First-principles data

[LDA] perovskite polymorph of BaZrO3, (110) film at 0% biaxial strain, space group C2/m (remark: not checked against measurements; its symmetry isn't settled): ΔE_strain relative to the unstrained structure = 0.4 meV per formula unit, average biaxial stress (+ tensile, − compressive) = 0.2 GPa
[ωB97M-V/SMD//B3LYP-D4] first transition state in the aqueous cleavage of the Si-O bond of Si(OH)3-OSiH3 (a cluster model of SiO2) by acid hydrolysis with H3O⁺, 2 further explicit waters, etchant at 1 mol/L, associative path; at this point: Si-O forms and H transfer: Si(central)–O(leaving) Wiberg index = 0.50, intrinsic atomic orbital partial charge on the central silicon atom = 1.91 e, q_IAO(leaving O) = -0.87 e, Si-O Wiberg bond order (forming bond) = 0.22
[r²SCAN+rVV10] pristine Ru(0001), band of the skeletal bend at N bonded to two C, Hf and Ru (mixed with the rock of CH3 bonded to N; the higher in wavenumber of 2 such; 2 modes per cell) at the reacting site after the step Hf(NMe2)4 → Hf(NMe2)3* + NMe2*, 1.0 nm² cell (remark: such values missed their lab check in r2SCAN+rVV10; the product may have lower forms): harmonic freq. (intensity-weighted avg.) = 519 cm^-1, harmonic frequency with H replaced by D = 454 cm^-1
[rev-vdW-DF2] AlH2(CH2CHCH2)(ads) → AlH2(ads) + CH2CHCH2(ads) on mixed-terminated (Al/Ni) NiAl(110): Al-C separation at the saddle point for the dissociating bond = 3.18 Å, ν_imag of the transition state (magnitude, slab frozen) = 57 cm^-1, transition-state net Bader charge of the adsorbate = -0.25 e, ZPVE correction to the forward barrier height = -0.07 eV
[r²SCAN+rVV10] bare Rh(111) surface, surface Rh atom (bonded to 9 Rh, and to Mg of the adsorbate; level with the adsorbate-free surface's top heavy atom; one of 2 alike) beside intact adsorbed MgCp2, coverage 1.01 per nm² (remark: partly dissociated, with a bond stretched by over 18%; at best metastable, as a reacted form is lower): d_min(Rh–Rh) = 2.62 Å, Rh-Rh bond length (max) = 2.77 Å, distance from surface Rh to the bonded Mg atom of the adsorbate = 2.61 Å
[HSE06] 4H-SiC, Ru at the Si position, in its lowest form at each charge (remark: not checked against measurements): P_min (q = -1, EF at VBM), lowest principal value of the elastic dipole tensor Pij (P > 0 for expansion) = 5.3 eV, middle eigenvalue of the elastic dipole tensor, charge state -1, EF at the valence band maximum (positive for lattice expansion) = 5.3 eV, P_max(q = -1, EF = E_VBM), largest eigenvalue of the elastic dipole tensor (positive = expansion) = 15.5 eV
[rev-vdW-DF2] reaction Ti(cyclo[CCHCHCHCH])(N(CH3)2)3* → Ti(N(CH3)2)3* + cyclo[CCHCHCHCH]* on N/Ti-terminated TiN(100) (remark: this method puts whole depositions too far uphill): reaction energy relative to isolated adsorbed species, without coadsorbate interactions = 0.92 eV
[HSE06-D3//r²SCAN+rVV10] pyridine adsorbed on fluorinated monoclinic ZrO2(-111), with 18.0 F per nm², coverage 0.75 per nm², intact (remark: not checked against measurements; the surface is metastable, as it has a lower form; a bond of the surface opens): adsorption energy E_ads (negative = exothermic) = -1.46 eV
[rev-vdW-DF2] *CH2N → *CH2 + *N on RuAl(100) (Al-terminated) (remark: not checked against measurements): reaction energy relative to isolated adsorbed species, without coadsorbate interactions = 0.17 eV
[r²SCAN] amorphous In-Ga-O with In:Ga = 3:1, O atom (bonded to 4 In; to 3 In without the defect; 3.98 Å from the defect) at an O vacancy (charge +2; the missing O was bonded to 4 In; nearest metals In at 2.0 Å, In at 2.2 Å, In at 2.3 Å, In at 3.0 Å and Ga at 3.2 Å) (remark: such values missed their lab check; a learned potential made the glass): ¹⁷O NMR quadrupolar coupling parameter C_Q = 3.63 MHz, quadrupolar asymmetry = 0.42
[r²SCAN+rVV10] α-quartz SiO2(0001) surface at a geminal hydroxyl coverage of 9.7 nm⁻², I atom (bonded to Hf; one of 4 alike) of intact adsorbed HfI4, coverage 0.70 per nm²: bonded I–Hf distance = 2.71 Å, height along the surface normal, measured from the adsorbate-free slab's topmost heavy atom = 2.4 Å
[ωB97M-V without VV10//ωB97X-D3(BJ)] gaseous TiClBr3, name: tribromochlorotitanium (remark: not checked against measurements): average static electronic dipole polarizability = 17.4 Å^3
[scalar-relativistic Hartree-Fock] isolated neutral Mg–Sr diatomic system, lowest electronic state found, spin-unrestricted (remark: unlike r2SCAN's): net number of unpaired spins at a separation of 2.4 Å = 0.00, net number of unpaired spins at a separation of 2.6 Å = 0.00, net number of unpaired spins at a separation of 2.8 Å = 0.00
[HSE06 on r²SCAN+rVV10 geometries] wurtzite Al0.67Sc0.33N with Ti on 6.25% of the cation sites and compensating vacancies on 2.08% of the cation sites, stress-free, one quasi-random Al28Sc16Ti3N48 cell, uniform polarization reversal through the layered hexagonal structure (remark: not checked against measurements): energy barrier to polarisation reversal, ΔEb = 41.3 meV per formula unit
[scalar-relativistic Hartree-Fock] an isolated pair of neutral Rh and Cd atoms, lowest electronic state found, relative to the separate atoms (remark: not checked against measurements): two-body interaction energy at 2.4 Å separation = 0.670 eV
[rev-vdW-DF2] CH3N on Si/Ti-terminated Ti5Si3(0001) (remark: the program warned about an electronic state): minimum bond length from adsorbed-species carbon to surface titanium = 2.51 Å, minimum bond length from adsorbed-species hydrogen to surface titanium = 2.11 Å, minimum bond length from adsorbed-species nitrogen to surface titanium = 2.01 Å, longest C-H bond length in the adsorbate = 1.15 Å, C-N bond length of the adsorbed species = 1.45 Å
[r²SCAN-D4//ωB97X-D3(BJ)] the gas-phase dissociative electron attachment e⁻ + Mo(O2CH) → Mo + O2CH⁻ (remark: not checked against measurements): reaction threshold energy from thermochemistry at 0 K = 0.20 eV
[transition-state theory on r²SCAN+rVV10 (no better than guessing on published processes)] clean W(110) vs. a-Si3N4, σ(NH2) = 4.3 nm⁻², σ(NH) = 4.3 nm⁻², initial uptake of bis(tert-butylimido)bis(dimethylamido)molybdenum after the inhibitor bis(dimethylamino)dimethylsilane (100 Pa; a layer with a one-molecule gap in each cell wherever it stays), precursor at 10 Pa (remark: this method missed its lab check on sticking probabilities; first steps on ideal surfaces, not a film's selectivity; one patch of a glass that a learned potential made; the slab has a lower form; this approach missed its lab check on selectivity; uptake on W(110) may be too high): log10 of the uptake rate ratio of W(110) to Si3N4 at 150 °C = 4.6, log10 of the uptake rate ratio of W(110) to Si3N4 at 250 °C = 5.5, log10 of the uptake rate ratio of W(110) to Si3N4 at 350 °C = 6.0
[r²SCAN+rVV10] a shorted capacitor of wurtzite Al0.67Sc0.33N (0001) between Ti-ended TiN(111) electrodes, 8 cation planes thick, ordered alloy with zigzag chains of the rarer cation, at +1% biaxial strain, rock-salt TiN strained to fit the film, abrupt single-domain model, at the interface that the polarization points away from (remark: not checked against measurements): interlayer spacing between the last cation layer of the film and the first electrode layer = 2.44 Å, corrugation of the electrode plane nearest the film = 0.09 Å, Q_Bader/A of the electrode's nearer half = 5.78 e/nm², average atoms-in-molecules (AIM) charge q(N) of the film's outermost nitrogen = -2.18 e, maximum protrusion of film nitrogen beyond the film's outermost cations = 0.84 Å
[r²SCAN+rVV10] w-Al0.75Sc0.25N:(Si,C) with Si substituting 8.33% of cations and C substituting 8.33% of anions, stress-free, one quasi-random Al32Sc12Si4C4N44 cell, single domain (remark: not checked against measurements): piezoelectric constant e33 = 2.42 C/m2, piezoelectric constant e31 = -0.73 C/m2, piezoelectric constant e15 = -0.24 C/m2, e31,f = -1.99 C/m2
[optB88-vdW//rev-vdW-DF2] surface reaction cyclo[C(CH2CH3)(SiI3)CHCHCHCH]* → cyclo[C(CH2CH3)(SiI2)CHCHCHCH]* + I* on a CsCl-type RuSi(110) surface terminated by both Ru and Si (remark: not checked against measurements): reaction energy relative to isolated adsorbed species, without coadsorbate interactions = -1.97 eV
[r²SCAN+rVV10 + transition-state theory with a kT/h prefactor] dangling bond on a germanium atom with two Ge and one O nearest neighbors, in the vicinity of the SiO2/Ge(001) interface, 0.6 Å into the Ge from interface 1, total charge 0, reaction: Ge• + H2O → Ge-OH + H (remark: one path at one site in one model; the bonds that change differ from those named; the released atom ends up bonded, not free; not checked against measurements): log10(k_reverse [s⁻¹]) at 125 °C, incl. ZPE = 10.7, log10(k_reverse [s⁻¹]) at 400 °C, incl. ZPE = 11.8
[r²SCAN+rVV10] P21/c Hf0.5Zr0.5O2 co-doped with 12.5% Al and 6.25% Si on the cation sublattice, charge-compensated by vacancies on 3.12% of O sites, stress-free, one quasi-random Hf13Zr13Al4Si2O62 cell: effective coordination number (ECN) of Al = 5.0, mean bond length of aluminum atoms = 1.885 Å, effective coordination number (ECN) of Hf = 6.2, mean bond length of hafnium atoms = 2.104 Å, effective coordination number (ECN) of Zr = 6.3, mean bond length of zirconium atoms = 2.121 Å
[scalar-relativistic r²SCAN] isolated neutral P–In diatomic system, lowest electronic state found, relative to the separate atoms (remark: not checked against measurements): two-body interaction energy at 2 Å separation = -0.403 eV, two-body interaction energy at 2.2 Å separation = -1.573 eV